DFT results

r2SCAN gives interstitial Cu in ferroelectric LiTaO3 (R3c) (remark: the guest may have taken a host atom's site; this charge state isn't settled) a shortest Cu–O separation, defect charge +5 of 1.91 Å.
r2SCAN gives a Cu-for-Si substitution (Cu_Si) in hafnon (HfSiO4) a shortest Cu–O separation, defect charge -1 of 1.81 Å, an off-centre displacement of the Cu atom at charge -1 of 0.00 Å, a shortest Cu–O separation, defect charge -2 of 1.84 Å, an off-centre displacement of the Cu atom at charge -2 of 0.05 Å, a shortest Cu–O separation, defect charge -3 of 1.87 Å and an off-centre displacement of the Cu atom at charge -3 of 0.06 Å.
r2SCAN predicts that a Cu-for-Nb substitution (Cu_Nb) in ferroelectric LiNbO3 (R3c, no. 161) (remark: this charge state isn't settled) has a shortest Cu–O separation, defect charge +4 of 1.78 Å, an off-centre displacement of the Cu atom at charge +4 of 0.66 Å, a shortest Cu–O separation, defect charge +1 of 1.89 Å and an off-centre displacement of the Cu atom at charge +1 of 0.49 Å.